Computed values

formula, symmetry, theory, result
RaSr2OsO8, P2/m, r2SCAN meta-GGA, electron density-of-states effective mass 1.5 m₀; NC (300 K) 4.8e+19 cm^-3; energy separation to the next conduction band 0.30 eV; hole mass 4.8 m₀; density-of-states mass md* for holes 7.9 m₀; Nv at 300 K 5.6e+20 cm^-3
Ba-Au-Ga-Sn compound Ba2Au3GaSn4, P-4m2, r2SCAN meta-GGA, L* 78; CIELAB a* 1; CIELAB yellow-blue coordinate b* 1; C* (CIELAB color) 1
Ti2MoCo, Fm-3m, r2SCAN meta-GGA, real permittivity ε′ at 633 nm 7.3; imaginary part of the dielectric function at 633 nm 28
HoPd2Ge (holmium palladium germanide), Pnma, r2SCAN meta-GGA, number of 4p electrons per germanium atom in filled states 3.0; occupied Ge 4p band center relative to the Fermi level -3.60 eV
CaEu4F10 (calcium europium fluoride), Immm, r2SCAN meta-GGA, spin splitting between the valence band edges 7.04 eV; opposite-spin conduction band edge above the CBM 0.44 eV
La-Pt-Sn compound LaPt2Sn, P63/mmc, r2SCAN meta-GGA, energy width ΔE of the hyperbolic window 0.00 eV; average interband dielectric loss factor ε″ over the 800–2500 nm band 22
V6SnSi, Pm-3, r2SCAN meta-GGA, D(EF) with spin-orbit interaction 1.05 per eV per atom
Mg6CuSi (magnesium copper silicide), Amm2, r2SCAN meta-GGA, "ε″ (interband, 3 eV) 8.6; ε″ (interband, 5 eV) 2.1"
ZnCu2SiTeS3, Cm, r2SCAN with spin–orbit coupling, r²SCAN bandgap including SOC 1.17 eV
Cu3InS4, Pmn21, r2SCAN meta-GGA, energy width ΔE of the hyperbolic window 0.00 eV; average interband dielectric loss factor ε″ over the 800–2500 nm band 12
BaAl4Te7, Pc, r2SCAN+rVV10, electron band mass 0.38 m₀
Zn2Pt2NiTi2Mg, P-4m2, r2SCAN meta-GGA, number of 3d electrons per titanium atom in filled states 3.1; occupied Ti 3d band center relative to the Fermi level -2.17 eV; number of 3d electrons per nickel atom in filled states 8.8; occupied Ni 3d band center relative to the Fermi level -2.31 eV; number of 5d electrons per platinum atom in filled states 9.0; occupied Pt 5d band center relative to the Fermi level -4.09 eV
TmMoO4Cl, C2/m, r2SCAN shifted to the HSE06 gap, n∞ 1.97; electronic contribution to the dielectric constant 3.87; refractive index at 589 nm 2.02; birefringence Δn at long wavelengths 0.120; birefringence Δn at 589 nm 0.132; Abbe no. 28
TaNbGaB (tantalum niobium gallium boride), P-3m1, r2SCAN meta-GGA, maximum ρλ over the transport axes 25.1 ×10⁻¹⁶ Ω m²
C15H18N4O3, P21, r2SCAN+rVV10, nearest-neighbour bond length d(C–H) 1.08 Å; N–N nearest-neighbor distance 1.14 Å; nearest-neighbour bond length d(C–O) 1.23 Å; nearest-neighbour bond length d(C–N) 1.35 Å; C–C nearest-neighbor distance 1.39 Å
BaBPO5, P3121, r2SCAN meta-GGA, number of 2p electrons per oxygen atom in filled states 5.1; barycentre of the filled part of the O 2p band referenced to the valence band edge Ev -3.08 eV
FePS, Pmn21, r2SCAN meta-GGA, "relative change in magnetic moment per unit volumetric strain, (dM/M)/(dV/V) 1.39; modulus of hydrostatic compression 146 GPa"
LaIr2Zn2B (lanthanum iridium zinc boride), P4/mmm, r2SCAN meta-GGA, incompressibility 155 GPa
Rb6Mn2CrCl12, I4/mmm, r2SCAN+U+rVV10, EFG Vzz (Mn) -1.13 ×10²¹ V/m²; Mn quadrupolar asymmetry parameter ηQ 0.00; size of the Mn NMR quadrupolar coupling CQ 9.02 MHz; highest pure quadrupole resonance frequency of manganese 2.71 MHz; EFG Vzz (Cr) 5.05 ×10²¹ V/m²; Cr quadrupolar asymmetry parameter ηQ 0.00
Y-Fe-Ru compound Y2FeRu3, R-3m, r2SCAN meta-GGA, free-carrier plasma energy without interband screening 3.70 eV; lowest principal unscreened plasma frequency 3.10 eV; lowest plasmon excitation energy 9.71 eV; −ε1/ε2 at 633 nm 0.34; solar absorptivity of the opaque material 34 %; luminous transmittance T_lum for a 10 nm thin film 16 %
K2NiO2 (potassium nickel oxide), I4/mmm, r2SCAN+U, size of the Ni NMR quadrupolar coupling CQ 2.95 MHz; highest pure quadrupole resonance frequency of nickel 1.48 MHz; EFG Vzz (O) -0.172 ×10²¹ V/m²; O quadrupolar asymmetry parameter ηQ 0.00; size of the O NMR quadrupolar coupling CQ 0.107 MHz; highest pure quadrupole resonance frequency of oxygen 0.032 MHz
Ca-Ni-Zn compound CaNi2Zn3, P6/mmm, r2SCAN meta-GGA, L* 79; CIELAB a* 2; CIELAB yellow-blue coordinate b* 4; C* (CIELAB color) 4
CuInI4 (copper indium iodide), I-4, r2SCAN+rVV10, computed electronic band gap 1.58 eV
Pd8SnSb2, Cm, r2SCAN meta-GGA, nearest-neighbour bond length d(Pd–Sb) 2.60 Å; nearest-neighbour bond length d(Pd–Sn) 2.67 Å
alpha-MgPd3, I4/mmm, r2SCAN meta-GGA, average interband dielectric loss factor ε″ over the 800–2500 nm band 42
Mg-Ir-Zn compound Mg6Ir3Zn, C2/m, r2SCAN meta-GGA, number of 5d electrons per iridium atom in filled states 8.5; occupied Ir 5d band center relative to the Fermi level -2.85 eV; number of 3d electrons per zinc atom in filled states 10; occupied Zn 3d band center relative to the Fermi level -7.41 eV
V3Te2Se2, C2/m, r2SCAN meta-GGA, second-order elastic constant C46 2.4 GPa
ordered Sn2.5Ge0.5Sb2, I4/mmm, r2SCAN+rVV10, mean Bader basin volume V_Bader of Sn 25.3 Å3; mean Bader basin volume V_Bader of Ge 25.4 Å3; mean Bader basin volume V_Bader of Sb 30.8 Å3
bertrandite Be4Si2O9H2, -, r2SCAN shifted to the HSE06 gap, threshold energy for direct absorption of 1 per micrometer 8.22 eV; computed onset–gap separation (E_onset − E_gap) 0.39 eV; threshold energy for direct absorption of 10 per micrometer 8.94 eV; absorption coefficient at 589 nm from direct transitions 0.00 per μm; photovoltaic efficiency limit of a 0.5 μm film from direct optical transitions 0.0 %
K2ZnNiF6 (potassium zinc nickel fluoride), Fm-3m, HSE06 hybrid DFT, computed electronic band gap 6.07 eV
Cu-In compound Cu3In, Pmmn, r2SCAN meta-GGA, number of 3d electrons per copper atom in filled states 9.8; occupied Cu 3d band center relative to the Fermi level -3.20 eV; number of 5s electrons per indium atom in filled states 1.3; occupied In 5s band center relative to the Fermi level -6.36 eV; number of 5p electrons per indium atom in filled states 2.8; occupied In 5p band center relative to the Fermi level -3.68 eV
Ca4ScGa5, P4/mmm, r2SCAN meta-GGA, Ga–Ga nearest-neighbor distance 2.88 Å; nearest-neighbour bond length d(Sc–Ga) 2.91 Å; nearest-neighbour bond length d(Ca–Ga) 3.13 Å